Computed values

| crystal | case | functional | remark | reactant Ead (negative for exothermic adsorption) [eV] | overall reaction energy at the most favourable site found (isolated reactants → isolated products) [eV] |
|---|---|---|---|---|---|
| α-cristobalite SiO2(101) at a hydroxyl coverage of 4.9 nm⁻² (one OH per silanol Si) | reaction Ta-O-H* + GaMe3 → Ta-O-GaMe2* + CH4 (next cycle's ligand exchange; following O-H* + TaCl5 → O-TaCl4* + HCl and then O-TaCl4* + H2O → O-TaCl3(OH)* + HCl and then O-TaCl3(OH)* + H2O → O-TaCl2(OH)2* + HCl and then O-TaCl2(OH)2* + H2O → O-TaCl(OH)3* + HCl and then O-TaCl(OH)3* + H2O → O-Ta(OH)4* + HCl; the grafted Ta is bonded to one O and one OH of the surface), 1.63 nm² supercell | r2SCAN+rVV10 | not checked against measurements | -1.05 | -1.95 |